compound & space group & system & functional & remark & E$_{vac}$ − E$_F$ [eV] \\
\hline
intermetallic Ta$_4$NbW & P4/mmm, #123 & (110) surface, 6.9 Å thick film & r2SCAN+SOC & - & 4.80 \\
ZrTaSi & I4/mmm & (001) surface, 7.3 Å film & HSE06 & doubtful: the k-mesh, or the interpolation on it, may be too coarse & 3.03 \\
lanthanum zirconium silicide LaZrSi & P4/nmm, #129 & (100) surface, 10.6 Å thick film & r2SCAN & - & 3.18 \\
intermetallic LaRhPdGa$_2$ & P4/nmm, #129 & (100) surface, 8.7 Å thick film & vdW-DF3-opt2 & - & 4.04 \\
titanium manganese antimonide TiMnSb & P4/nmm, #129 & (001) surface, 12.1 Å thick film & PBEsol & - & 3.63 \\
vanadium gallium carbide V$_6$Ga$_2$C & I4/mmm, #139 & (101) surface, 17.6 Å thick film & r2SCAN & - & 4.34 \\
intermetallic Rh$_2$CoCu$_2$Al$_5$ & Amm2, #38 & (010) surface, 4.2 Å thick film & EV93 & - & 4.26 \\
intermetallic TiNi$_4$ & I4/m, #87 & (110) surface, 7.9 Å thick film & WC & - & 4.23 \\
Sc2Ag2C & - & (11-20) film, about 10 Å thick (on the ordered crystal's own axes), with Mg for the outermost Sc & PBEsol & - & 3.96 \\
intermetallic Mg$_2$CuAl & - & (0001) slab, thickness: approx. 13 Å, indexing: ordered cell, substitution: Cd for outermost Mg & PBEsol & - & 3.71 \\
AuSb$_2$S$_2$ & P2$_1$/m, #11 & 2D slab, layer count 2 & r2SCAN+rVV10 & doubtful & 5.29 \\
intermetallic La$_2$Rh$_2$Bi & P4/mbm, #127 & (100) surface, 11.5 Å thick film & PBEsol & - & 2.81 \\
sodium calcium bismuth hydride NaCa$_3$Bi$_2$H & Immm, #71 & (100) surface, 6.9 Å thick film & HSE06 & - & 3.47 \\
Ti$_4$InC$_2$P & P-6m2, #187 & (11-20) surface, 4.7 Å thick film & LDA & - & 4.15 \\
IrBiSe & P21/c & (010) surface, 9.5 Å film & LDA & - & 4.73 \\
intermetallic Pd$_2$CuIn & P3m1, #156 & (11-20) surface, 5.8 Å thick film & PBEsol & - & 4.46 \\
CrMoAs2 & Pmc21 & (110) surface, 11.6 Å film & PBEsol & - & 4.86 \\
intermetallic Pd$_5$Zn$_2$Al & I4/mmm, #139 & (100) surface, 6.0 Å thick film & PBEsol & - & 4.73 \\
gold oxide AuO & P2$_1$/c, #14 & (110) surface, 14.0 Å thick film & PBEsol & - & 6.32 \\
intermetallic Y$_5$AuCu$_4$ & P4/mmm, #123 & (110) surface, 9.8 Å thick film & HSE06 & - & 3.20 \\
NaOsOCl$_4$ & C2/m, #12 & 2D slab, 1L & optB88-vdW & - & 7.05 \\
intermetallic AgCu$_5$ & P4/mmm, #123 & (110) surface, 5.6 Å thick film & LDA & - & 4.70 \\
Hf$_6$C$_3$N$_2$O & C2/m, #12 & (100) surface, 20.5 Å thick film & r2SCAN & - & 2.36 \\
cerium cobalt germanide CeCoGe$_3$ & I4mm, #107 & (100) surface, 4.3 Å thick film & optPBE-vdW & - & 4.50 \\